Computed values

[one-shot HSE06 on r2SCAN+rVV10 orbitals and geometries] unsupported ultrathin film of rutile-phase TiO₂ (P42/mnm) consisting of 2 cation planes parallel to (101), bare surfaces (remark: not checked against measurements; these methods wrongly put other TiO2 phases below rutile): total energy referenced to the bulk rutile structure (space group P42/mnm) = 747.0 meV per cation